monoclinic CaMgCu (P21/c, no. 14) was studied in r2SCAN, where its volume-normalised absorption cross-section of a small spherical particle in water over 400–700 nm equals 33 μm²/μm³ and its volume-normalised absorption cross-section of a small spherical particle in water over 700–1350 nm equals 3.1 μm²/μm³.
tetragonal Sc4VRu5 (P4/mmm, no. 123) was studied in r2SCAN, where its volume-normalised absorption cross-section of a small spherical particle in water over 400–700 nm equals 12 μm²/μm³ and its volume-normalised absorption cross-section of a small spherical particle in water over 700–1350 nm equals 5.9 μm²/μm³.
Within r2SCAN, Y2Ni2Pd (Immm) is found to have a volume-normalised absorption cross-section of a small spherical particle in water over 400–700 nm of 16 μm²/μm³ and a volume-normalised absorption cross-section of a small spherical particle in water over 700–1350 nm of 5.9 μm²/μm³.
CoNi5 (P-6m2) was studied in r2SCAN, where its volume-normalised absorption cross-section of a small spherical particle in water over 400–700 nm equals 13 μm²/μm³ and its volume-normalised absorption cross-section of a small spherical particle in water over 700–1350 nm equals 3.4 μm²/μm³.
orthorhombic BaAu10Bi (Pmmm, no. 47) was studied in r2SCAN, where its volume-normalised absorption cross-section of a small spherical particle in water over 400–700 nm equals 21 μm²/μm³ and its volume-normalised absorption cross-section of a small spherical particle in water over 700–1350 nm equals 4.7 μm²/μm³.
orthorhombic La3AgZn3 (Imm2, no. 44) was studied in r2SCAN, where its volume-normalised absorption cross-section of a small spherical particle in water over 400–700 nm equals 26 μm²/μm³ and its volume-normalised absorption cross-section of a small spherical particle in water over 700–1350 nm equals 4.0 μm²/μm³.
TiTa2Pt (P42/mmc) was studied in r2SCAN, where its volume-normalised absorption cross-section of a small spherical particle in water over 400–700 nm equals 11 μm²/μm³ and its volume-normalised absorption cross-section of a small spherical particle in water over 700–1350 nm equals 2.8 μm²/μm³.
Within r2SCAN, monoclinic Pd6Au2Bi (C2/m, no. 12) is found to have a volume-normalised absorption cross-section of a small spherical particle in water over 400–700 nm of 17 μm²/μm³ and a volume-normalised absorption cross-section of a small spherical particle in water over 700–1350 nm of 3.5 μm²/μm³.
Within r2SCAN, tetragonal Ni2RhZnC (P4/mmm, no. 123) is found to have a volume-normalised absorption cross-section of a small spherical particle in water over 400–700 nm of 20 μm²/μm³ and a volume-normalised absorption cross-section of a small spherical particle in water over 700–1350 nm of 5.7 μm²/μm³.
Within r2SCAN, Nb2MoCr (P4/mmm) is found to have a volume-normalised absorption cross-section of a small spherical particle in water over 400–700 nm of 9.7 μm²/μm³ and a volume-normalised absorption cross-section of a small spherical particle in water over 700–1350 nm of 3.9 μm²/μm³.
Within r2SCAN, trigonal TiMo2CoP4 (P-3m1, no. 164) is found to have a volume-normalised absorption cross-section of a small spherical particle in water over 400–700 nm of 12 μm²/μm³ and a volume-normalised absorption cross-section of a small spherical particle in water over 700–1350 nm of 5.2 μm²/μm³.
trigonal La2Ni4GaSi (P-3m1, no. 164) was studied in r2SCAN, where its volume-normalised absorption cross-section of a small spherical particle in water over 400–700 nm equals 20 μm²/μm³ and its volume-normalised absorption cross-section of a small spherical particle in water over 700–1350 nm equals 6.4 μm²/μm³.
Within r2SCAN, monoclinic Ca2Ga2Ge (C2/m, no. 12) is found to have a volume-normalised absorption cross-section of a small spherical particle in water over 400–700 nm of 13 μm²/μm³ and a volume-normalised absorption cross-section of a small spherical particle in water over 700–1350 nm of 4.6 μm²/μm³.
trigonal NiPtTe2 (P3m1, no. 156) was studied in r²SCAN+rVV10, where its volume-normalised absorption cross-section of a small spherical particle in water over 400–700 nm equals 22 μm²/μm³ and its volume-normalised absorption cross-section of a small spherical particle in water over 700–1350 nm equals 5.9 μm²/μm³.
tetragonal Ni5GeB (P4/mmm, no. 123) was studied in r2SCAN, where its volume-normalised absorption cross-section of a small spherical particle in water over 400–700 nm equals 16 μm²/μm³ and its volume-normalised absorption cross-section of a small spherical particle in water over 700–1350 nm equals 3.8 μm²/μm³.
orthorhombic BaCu3In2 (Cmcm, no. 63) was studied in r2SCAN, where its volume-normalised absorption cross-section of a small spherical particle in water over 400–700 nm equals 20 μm²/μm³ and its volume-normalised absorption cross-section of a small spherical particle in water over 700–1350 nm equals 4.7 μm²/μm³.